Calculated properties

## bare Ni(111), surface Ni atom (bonded to H and 9 Ni; level with the adsorbate-free surface's top heavy atom; one of 2 alike) beside the adsorbed product of the step NH3 → NH2* + H* (NH3 dissociates at a bond to H), coverage 1.20 per nm²
PBEsol ΔSCF on r2SCAN+rVV10 geometries results
remark: the product may have lower forms; about the mean of a spin-split line
Ni 2p3/2 binding energy shift relative to the substrate peak: -0.22 eV

## clean adatom-covered Ge(111)-(2×2) surface, reaction SiHCl3(g) → SiCl3* + H* (dissociative adsorption; SiCl3 goes to the Ge rest atom and H to the Ge adatom) at an adatom and the nearest rest atom (bare Ge and bare Ge), lateral cell area of 1.66 nm²
transition-state theory on r2SCAN+rVV10 results
remark: this method missed its lab check on barriers
log rate (base 10, s⁻¹ per free site) with the gas at 1 Torr as the initial state, at 300 °C: -0.8
log rate (base 10, s⁻¹ per free site) with the gas at 1 Torr as the initial state, at 400 °C: -0.5
log rate (base 10, s⁻¹ per free site) with the gas at 1 Torr as the initial state, at 500 °C: -0.3
common logarithm of the rate constant in s⁻¹ for the adsorbed reactant to cross the barrier at 300 °C: 6.9
common logarithm of the rate constant in s⁻¹ for the adsorbed reactant to cross the barrier at 400 °C: 7.6
common logarithm of the rate constant in s⁻¹ for the adsorbed reactant to cross the barrier at 500 °C: 8.1

## gaseous Ni(NMe2)2, name: bis(dimethylamido)nickel
binary-encounter-Bethe (BEB) theory on G0W0 levels//ωB97X-D3(BJ) results
remark: not checked against measurements; a ground state's spin is unsure
peak total electron-impact ionisation cross-section: 21.4 Å²
E(σ_max) for electron-impact ionization: 80 eV

## (101) surface of α-cristobalite SiO2 with a single-silanol density of 4.9 nm⁻², surface O atom (bonded to H and Si, and to Ga of the adsorbate; donating an H bond to O; 0.1 Å below the adsorbate-free surface's top heavy atom) beside the adsorbed product of the step O-Ga(NMe2)2* + H → O-Ga(NMe2)(NMeCH2)* + H2 (earlier: Ga(NMe2)3 monomer binds at O-H and loses NMe2 as HNMe2), 0.61 nm⁻² coverage
r2SCAN ΔSCF on r2SCAN+rVV10 geometries results
remark: its lab check passed, but had no case like this; the product may have lower forms
EB(O 1s) (adsorbate-free surface E_vac = 0, calibrated to one experimental line): 539.62 eV
O 1s binding energy shift relative to the substrate peak: 1.65 eV
O 1s CLS in the initial-state approximation, relative to the substrate peak: 1.67 eV
relaxation contribution to the O 1s chemical shift with respect to the substrate peak: -0.02 eV

## SiC [P6_3mc], 6H, relaxed (pure) shear in the (10-10)[-12-10] system
PBEsol results
remark: not checked against measurements
shear strain (engineering) at peak stress: 28 %

## a-InGaZnO (In:Ga:Zn = 2:3:1), O atom (bonded to 3 In, 1 Ga and 1 Zn; to 1 In, 1 Ga and 1 Zn without the defect; 2.62 Å from the defect) at an O vacancy with one H 4.2 Å away (charge -1; as H on metal; the missing O was bonded to 2 In and 2 Ga; the metals nearest to the vacant site are In at 1.6 Å, Zn at 1.8 Å, Ga at 1.9 Å, Ga at 3.1 Å and Ga at 3.6 Å)
r2SCAN results
remark: such values missed their lab check; a learned potential made the glass; it may ionize in a larger cell; metals trap two of the electrons, and in HSE06 such forms are almost never as stable as charge +1
¹⁷O quadrupolar coupling constant C_Q: 3.01 MHz
quadrupole asymmetry parameter η: 0.50

## gas-phase dissociative ionization e⁻ + Cu(nacnac)(N2) → Cu(nacnac)⁺ + N2 + 2 e⁻, nacnac: N,N'-dimethyl-2,4-pentanediiminato
PBE0-D3(BJ)//ωB97X-D3(BJ) results
remark: not checked against measurements
thermochemical onset at 0 K: 7.25 eV

## fifth transition state in the aqueous cleavage of the Si-N bond of Si(SiH3)2(NH2)-NHSiH3 (a cluster model of silicon-rich nitride) by OH⁻, 3 further explicit waters, etchant at 1 mol/L, associative path; at this point: 2 Si-N bonds break and H transfer
ωB97M-V/SMD//B3LYP-D4 results
Wiberg bond order (WBO) of the silicon–nitrogen bond to the leaving group: 0.20
IAO partial charge of the central Si: 1.11 e
IAO-derived partial atomic charge on the N being displaced: -0.98 e

## amorphous Ga-Zn oxide (Ga:Zn = 1:1), O atom (bonded to 1 Ga and 2 Zn; 1.69 Å from the defect) at interstitial H (charge +1; as a hydroxyl; nearest metals Zn at 2.2 Å, Zn at 2.5 Å, Ga at 2.7 Å, Zn at 2.7 Å and Ga at 2.8 Å)
r2SCAN results
remark: such values missed their lab check; a learned potential made the glass; includes a lasting rearrangement of the glass
¹⁷O quadrupolar coupling constant C_Q: -4.29 MHz
quadrupole asymmetry parameter η: 0.88

## beta-Ga2O3, Si–C complex (Si_Ga–C_O), charge -1, at a 4-fold site of O and a 4-fold site of Ga, Cs symmetry, local vibrational mode: the highest of 2, shared by the defect's C and Si
HSE06 at r2SCAN's lattice results
remark: its lab check passed, but had no case like this
ω_harm: 1011 1/cm

## monoclinic HfO2 [P2_1/c], F–Ba complex (F_O–Ba_Hf), O site, CN = 3 (Hf), d_avg = 2.08 Å, M = 1 μB (q = -2), 0 μB (q = -3)
HSE06 + one-dimensional multiphonon theory results
remark: it has rearranged away from the named sites; one charge is never the lowest (negative U); such values missed their lab check badly, and real capture can be far faster
direct NMP electron capture cross section, 300 K, charge state -2: 3.1e-20 cm²
direct NMP electron capture cross section, 150 K, charge state -2: 3.1e-22 cm²
direct NMP electron capture cross section, 450 K, charge state -2: 2.8e-19 cm²
direct multiphonon rate coefficient for electron capture at T = 300 K into the defect with initial charge q = -2: 2.9e-13 cm³/s
local Arrhenius activation energy of the electron-capture cross-section σn at about 300 K, trap charge -2 before capture: 0.16 eV

## shorted FeCAP made of (111)-oriented Pca21 Hf0.5Zr0.5O2 and Ru(0001) electrodes, 6 cation planes thick, ordered alloy, hcp Ru strained to fit the film, abrupt single-domain model, polarization counted from cubic fluorite, with V in place of all the outermost cations and 1/2 O added for each outermost cation at its top interface, polarized away from the top interface
RPBE on r2SCAN+rVV10 geometries results
remark: not checked against measurements; sensitive to spin
top-interface n-type SBH change from its stoichiometric value: 0.25 eV

## InGaZnO4, O primary knock-on atom (PKA), layered, Ga/Zn-ordered structure, axes b < a < c, bonded to 2 Ga and 2 Zn, 182-atom cell at 0 K, kicked about 3° off the line of one of its bonds, towards that neighbour, 3° from pointing at a bonded neighbour, 82° from the c axis, on a line that passes 0.1 Å from the Ga atom 1.9 Å ahead, one trajectory after a recoil of 35.7 eV
HSE06 on r2SCAN geometries results
remark: not checked against measurements
stored energy E_stored of the displacement damage after structural relaxation: 6.29 eV

## gas-phase dissociative electron attachment e⁻ + SbCl3(SMe2) → SbCl2(SMe2)⁻ (as loosely held pieces) + Cl
ωB97M-V//ωB97X-D3(BJ) results
remark: not checked against measurements; a ground state's spin is unsure
thermochemical onset at 0 K: 1.50 eV

## gas-phase abstraction Pt(MeCp)(CH3)3 + CF3 → Pt(cyclo[C(CH2)CHCHCHCH])(CH3)3 + CHF3
transition-state theory with Eckart tunneling on ωB97M-V//ωB97X-D3(BJ) results
remark: not checked against measurements
decadic logarithm of the reaction rate constant in cm³ per molecule per second at 100 °C in the high-pressure limit: -17.5
decadic logarithm of the reaction rate constant in cm³ per molecule per second at 200 °C in the high-pressure limit: -17.0
decadic logarithm of the reaction rate constant in cm³ per molecule per second at 300 °C in the high-pressure limit: -16.5
decadic logarithm of the reaction rate constant in cm³ per molecule per second at 400 °C in the high-pressure limit: -16.2

## Si2H6 adsorbed on Si(111), with one CH3 on each top Si atom, coverage 0.87 per nm², intact
HSE06-D3//r2SCAN+rVV10 results
remark: not checked against measurements
ΔE_ads (negative means binding): -0.29 eV

## Mo((CH3)3CN)2Cl2 adsorbed on Mo(110) precovered with 9.1 NH per nm², 1.75 nm² cell
r2SCAN+rVV10//rev-vdW-DF2 results
remark: the same calculation in rev-vdW-DF2 missed its lab check on clean surfaces; the layer rearranges into a higher form than its reference, and a lower one may exist; an adsorbed state may be short-lived; it may split as it lands; the layer has a lower arrangement that the search missed
adsorption energy penalty vs. the clean surface (positive = weaker binding): 2.05 eV

## Co/Si-terminated CoSi2(110) with one Si atom 1.9 Å below the surface replaced by Hf
rev-vdW-DF2 results
Hf height above the topmost atoms of the clean surface: -1.77 angstrom
off-site displacement of Hf: 0.10 angstrom
minimum Hf–Co interatomic distance: 2.40 angstrom
minimum Hf–Si interatomic distance: 2.73 angstrom
net Bader charge of Hf: 1.38 e
Δr_max (host atoms): 0.24 angstrom

## a-GaZnO (Ga:Zn = 2:1), O atom (bonded to 2 Ga and 1 Zn at 1.81 to 2.00 Å), melt-quench model no. 7, without defects
LAK on r2SCAN geometries results
remark: such values missed their lab check; a learned potential made the glass
¹⁷O quadrupolar coupling constant C_Q: 5.28 MHz

## interface-adjacent H interstitial in the Al2O3/In0.5Ga0.5As(110) heterostructure, 0.2 Å into the amorphous Al2O3 from interface 2, the lower (110) face of In0.5Ga0.5As against Al2O3, bonded to 1 As at charge +1, bonded to 1 Al + 1 Ga at charge -1
HSE06 results
remark: one site in one model; one charge is only metastable; the H stays a proton, with its electrons on the stack's own atoms; this method missed its lab check; includes rebonding
defect transition level above the valence band of In0.5Ga0.5As for charge 0 → +1, without lattice relaxation after the transition: 0.06 eV
relaxation energy after the vertical transition from charge 0 to +1: 1.08 eV
offset ΔQ of the potential energy minima in the configuration coordinate diagram, +1/0: 15.2 amu^½ Å

## MgZnO2 [Pmc2_1], Li in an interstitial position, alloy with ordered site occupancies
DD-RSH-CAM + a hydrogenic model with r2SCAN's band mass results
remark: a lower state may be missing; the host's gap may be too wide; this method missed its lab check
ε(0/+1) − Ev: 5.65 eV
Ec − ε(0/+1): 0.08 eV

## Ir(acac)(CO)2* → Ir(acac)(CO)* + CO* on Ir(211) (B precoverage 2.2 nm⁻²), 1.82 nm² cell, acac: acetylacetonate
rev-vdW-DF2 results
Ir-C bond length in the transition state (breaking bond): 2.64 angstrom
imaginary frequency of the transition state (magnitude, rigid slab): 61 1/cm
q_ads(TS), net Bader charge: -0.13 e
zero-point energy contribution to the forward activation barrier: -0.02 eV

## Si–O bond cleavage in SiF3-OSiH3 (a cluster model of SiO2) by OH⁻ in aqueous solution, 6 additional explicit water molecules, 1 M etchant, associative mechanism
LC-ωPBE-D3(BJ)/SMD//B3LYP-D4 results
remark: this method missed its lab check
Δ‡G at 25 °C (greatest increase from the reactants or any preceding local minimum): 47.2 kJ mol⁻¹
base-10 logarithm of the per-bond Eyring rate in s⁻¹ at 25 °C and an etchant concentration of 1 mol L⁻¹: 4.5

## bilayer of GaSe-type Ga2SeTe (Se-Ga-Ga-Te from the bottom) on SnSe2 sliding from AbC AccA to AbC BaaB stacking, site order bottom to top, uppercase = anion, coherently strained layers
LDA results
remark: not checked against measurements
lattice parameter a: 3.819 angstrom